First-principles data

Formula	Symmetry	Theory	Result
orthorhombic Mg4In5Bi	Pmmm, orthorhombic	r2SCAN	average volume of magnesium atoms by Bader partitioning 9.0 Å^3; average volume of indium atoms by Bader partitioning 35.1 Å^3; average volume of bismuth atoms by Bader partitioning 31.6 Å^3
tetragonal Ca2Ag3Ga4Al	P-4m2, tetragonal	r2SCAN	ρλ along the worst axis 17.8 ×10⁻¹⁶ Ω m²
orthorhombic Y2PdPt5	Pbam, orthorhombic	r2SCAN	nearest-neighbour Y–Pd distance 2.87 Å; nearest-neighbour spacing d(Pt–Pt) 2.88 Å
orthorhombic ScTaC	Pmmn, orthorhombic	r2SCAN	hyperbolic bandwidth 0.08 eV; mean ε2 over 800–2500 nm (interband only, no Drude term) 28
ZrPd4Zn2In	P4/mmm	r2SCAN	ωp 5.28 eV; RMS Fermi velocity 6.38 ×10⁵ m/s; ρλ 12.1 ×10⁻¹⁶ Ω m²; plasma frequency along the direction where it is lowest 4.02 eV; ωp,max 5.80 eV; product of bulk resistivity and mean free path (ρ0λ) along the optimal axis 10.5 ×10⁻¹⁶ Ω m²
Y2AuZn16	R3m	r2SCAN	reflectivity for light of wavelength 450 nm 63 %; reflectivity for light of wavelength 550 nm 58 %; reflectivity for light of wavelength 633 nm 55 %; reflectivity for light of wavelength 650 nm 56 %
tetragonal Sc3AuAl2	P4/mmm, tetragonal	r2SCAN	ωp 3.39 eV; RMS Fermi velocity 3.94 ×10⁵ m/s; ρλ 17.8 ×10⁻¹⁶ Ω m²; plasma frequency along the direction where it is lowest 2.54 eV; ωp,max 3.74 eV; product of bulk resistivity and mean free path (ρ0λ) along the optimal axis 14.9 ×10⁻¹⁶ Ω m²
orthorhombic FePdAu	Cmcm, orthorhombic	r2SCAN	reflectivity for light of wavelength 450 nm 55 %; reflectivity for light of wavelength 550 nm 55 %; reflectivity for light of wavelength 633 nm 57 %; reflectivity for light of wavelength 650 nm 58 %
Ag4ZnF7	C2/m	r2SCAN	ωp 1.30 eV; RMS Fermi velocity 1.51 ×10⁵ m/s; ρλ 50.8 ×10⁻¹⁶ Ω m²; plasma frequency along the direction where it is lowest 0.23 eV; ωp,max 1.92 eV; product of bulk resistivity and mean free path (ρ0λ) along the optimal axis 27.5 ×10⁻¹⁶ Ω m²
BiMn7O12	Cm	r²SCAN+U	average volume of bismuth atoms by Bader partitioning 16.0 Å^3; average volume of manganese atoms by Bader partitioning 8.2 Å^3; average volume of oxygen atoms by Bader partitioning 11.4 Å^3
orthorhombic NpTa3O10	Fddd, orthorhombic	r2SCAN	electron density-of-states effective mass 21 m₀; 300 K effective density of conduction-band states NC 2.4e+21 cm⁻³; energy separation to the next conduction band of the same spin 0.00 eV; hole density-of-states effective mass 33 m₀; VB effective density of states at 300 K 4.8e+21 cm⁻³; separation of the two highest valence bands in the VBM spin channel 0.00 eV
orthorhombic YSc2Ni	Pnma, orthorhombic	r2SCAN	EFG tensor eigenvalue Vzz for Ni 8.22 ×10²¹ V/m²; asymmetry parameter of the electric field gradient at Ni 0.30; magnitude of the Ni quadrupole coupling constant 32.2 MHz; maximum nickel nuclear quadrupole resonance (NQR) frequency 16.3 MHz
tetragonal BaMnGe	P4/nmm, tetragonal	r2SCAN	D(EF) 0.10 per eV per atom
hexagonal NiAuSe2	P6_3/mmc, hexagonal	r2SCAN	interband imaginary permittivity ε″ at 0.5 eV 8.7; interband imaginary permittivity ε″ at 0.75 eV 6.4; interband imaginary permittivity ε″ at 1 eV 18; interband imaginary permittivity ε″ at 1.25 eV 25; interband imaginary permittivity ε″ at 1.5 eV 12; interband imaginary permittivity ε″ at 2 eV 10
orthorhombic Fr2CaTe2	Ibam, orthorhombic	r²SCAN+rVV10	E_hull 43 meV per atom; mass per unit volume 4.86 g/cm³; formation energy with SOC -1.435 eV atom⁻¹
tetragonal Ca2Rh4ZnSb3	P-4m2, tetragonal	r2SCAN	EFG tensor eigenvalue Vzz for Ca 0.88 ×10²¹ V/m²; asymmetry parameter of the electric field gradient at Ca 0.06; magnitude of the Ca quadrupole coupling constant 0.867 MHz; maximum calcium nuclear quadrupole resonance (NQR) frequency 0.186 MHz; EFG tensor eigenvalue Vzz for Zn 1.09 ×10²¹ V/m²; asymmetry parameter of the electric field gradient at Zn 0.00